{"formula": "H interstitial close to the Ge(001)/Al2O3 interface", "case": "3.9 Å into Ge from interface 1, upper Ge(001)/Al2O3 interface, 2 Ge bonds at q = +1, 1 Ge bonds at q = -1", "xc": "HISS", "remark": "one site in one model; shallow levels aren't counted", "stable charge with the Fermi level at the VBM of Ge [e]": 1, "stable charge with the Fermi level at the CBM of Ge [e]": -1}
{"formula": "H interstitial close to the Ge(110)/GeO2 interface", "case": "depth of 5.6 Å in amorphous GeO2 from interface 2, 1 O neighbor(s) in charge state +1, 1 O neighbor(s) in charge state -1", "xc": "TASK", "remark": "one site in one model; shallow levels aren't counted; its rebonding leaves an atom further out short of a bond; the H stays a proton, with its electrons on the stack's own atoms", "stable charge with the Fermi level at the VBM of Ge [e]": 1, "stable charge with the Fermi level at the CBM of Ge [e]": -1}